DFT results

r2SCAN+rVV10 predicts that Sr₂MnAs₂ in Ibam, no. 72 has a nearest-neighbour bond length d(Mn–As) of 2.56 angstrom and a nearest-neighbour bond length d(Sr–As) of 3.15 angstrom.
r2SCAN meta-GGA gives Ga₂SiO₄F₂ in Pnma, no. 62 an ω_max of 999 cm⁻¹, a frequency of the uppermost LO branch as q → 0 of 999 cm⁻¹, a phonon band center of 433 cm⁻¹, a Debye temperature ΘD based on the mean phonon frequency ⟨ω⟩ of 830 K, a width of the widest forbidden frequency range between phonon bands of 177 cm⁻¹ and a ZPVE of 80.5 meV/atom.
r2SCAN meta-GGA predicts that Ag₃PO₄ in R3c, no. 161 has a peak center of the strongest Raman line of 883 cm⁻¹, an area percentage of the strongest Raman peak of 33, a Raman efficiency of the strongest peak of 140 ×10⁻⁹ per cm per sr, a total Raman efficiency S_tot of 420 ×10⁻⁹ per cm per sr and an average electronic dielectric constant of 4.18.
r2SCAN meta-GGA gives K2CaV2O7 in P-1 a frequency of the most intense IR-active phonon of 769 cm⁻¹, an integrated intensity of the strongest infrared absorption band of 1889 km/mol, a total IR intensity of 7949 km/mol and a maximum polar-mode LO frequency ωLO of 983 cm⁻¹.